PBEsol + transition-state theory with r²SCAN vibrations gives a lone aluminum atom adsorbed on the (210) plane of its own fcc crystal (Al) (non-reconstructed surface) (remark: the same calculation in r2SCAN missed its lab check; this ideal face wouldn't be stable in equilibrium) a log10 of the defect diffusivity perpendicular to [001] in cm²/s at 300 °C of -8.7.
HSE06 hybrid DFT predicts that a Cu-on-Ga substitution (Cu_Ga) in wurtzite GaN [P63mc] (q = -1, spin S = 1/2) has a minimum copper–nitrogen separation r_min of 1.95 Å, a Cu–N stretching force constant for the nearest N atom of 7.3 eV/Å², a Cu–N distance (2nd to 4th nearest N atoms) of 2.04 Å and a Cu–N stretching force constant for the 2nd to 4th nearest N atoms of 3.2 eV/Å².
ωB97M-V//r²SCAN+rVV10 gives the reaction [C4H10O3Si]H* + Hf(NMe2)4 → [C4H10O3Si]Hf(NMe2)3* + HNMe2 (Hf(NMe2)4 = tetrakis(dimethylamido)hafnium) at a full inhibitor layer of butyltrihydroxysilane (bound by Si(nBu)(OH)3 + NH2* → SiC4H11O3* + NH3; 3.4 per nm²), less one molecule per cell, on non-crystalline Si3N4 with 4.3 surface NH2 and 4.3 surface NH per square nanometer (surface cell area 1.16 nm²) (remark: not checked against measurements; its edge-sharing tetrahedra may be unusually reactive; one patch of a glass that a learned potential made; the reference layer relaxed to a lower form; the separated products may be too high; the slab has a lower form) an overall reaction energy, separated reactants to separated products of -1.35 eV.
B3LYP-D4/C-PCM with 12 explicit outer waters gives the aqueous [MnF6]³⁻ ion (six-coordinate octahedral, quintet spin state) a mean length of the Mn–F bonds of 1.977 Å, a number of hydrogen bonds donated to outer-sphere water molecules of 0.00 and a hydrogen-bond number N_HB (donor: outer waters, acceptor: solute) of 10.
transition-state theory on r²SCAN+rVV10 predicts that the reaction Ru(tmm)(CO)3 → Ru(tmm)(CO)2* + CO* (Ru(tmm)(CO)3 = tricarbonyl(trimethylenemethane)ruthenium) at a full inhibitor layer of acetic acid (bound by AcOH → C2H3O2* + ½ H2; 7.4 per nm²) on clean (110) surface of tungsten (surface cell area 1.48 nm², p = 10 Pa) (remark: not checked against measurements; from a constrained structure, not a true saddle; the final products' energy is unknown; with estimated vibrations) has a log10 of the site-normalized net reaction rate in s⁻¹ at 150 °C, with competing channels neglected of -80.0, a log10 of the site-normalized net reaction rate in s⁻¹ at 250 °C, with competing channels neglected of -65.3 and a log10 of the site-normalized net reaction rate in s⁻¹ at 350 °C, with competing channels neglected of -55.3.
rev-vdW-DF2//r²SCAN+rVV10 gives H2O adsorbed on a full inhibitor layer of butanethiol (bound by BuSH + OH* → C4H9S* + H2O; 2.7 per nm²) on non-crystalline TiO2 with 4.1 surface OH groups per square nanometer (surface cell area 1.46 nm²) (remark: r2SCAN+rVV10 missed its lab check on layers' densities and losses; one patch of a glass that a learned potential made) an E_ads of the molecule (negative = bound) of -0.76 eV.
PBEsol on HSE06 geometries predicts that a Ti-on-Hf substitution (Ti_Hf) in ZrHfO4 [Pc] (polar orthorhombic phase, Hf and Zr in alternate (001) planes, charge +2, spin 1, about C1 symmetry, nucleus: Ti with 7 O at 1.90 to 2.21 Å, part of the defect, 2.21 Å from the atom with the most spin) (remark: transition-metal guests' couplings missed their lab check; a lower, rearranged state exists; the orbital term is left out, and may be large) has an A_dip(⁴⁷Ti) (A∥ = A_iso + 2A_dip) of 0.02 MHz.
HSE06 hybrid DFT predicts that a Si dangling bond (backed by three Si, a centre of the Pb family) near the interface of Si(110) topped by SiO2 and then HfO2 (0.8 Å into the Si from interface 1, the upper (110) face of Si against SiO2, Fermi level at the VBM of Si, against H2 molecules) (remark: one site in one model; not checked against measurements) has a formation energy relative to the H-passivated site (q = +1) of 0.97 eV, a formation energy relative to the H-passivated site (q = 0) of 1.14 eV and a formation energy relative to the H-passivated site (q = -1) of 2.04 eV.